Computed values

With PBEsol Born charges, we obtain for the cell's unreacted Si-H bonds (7, held in place) around the step SiH2Cl2(g) → SiH2Cl* + Cl* (at two bonded surface atoms (bare Ge and bare Ge)) on otherwise H-covered Si(110) (1.3 nm² cell) (remark: not checked against measurements; the product may have lower forms; rough, from few k-points) a summed infrared intensity of their stretches (after the step, field normal to the surface) of 37 km/mol.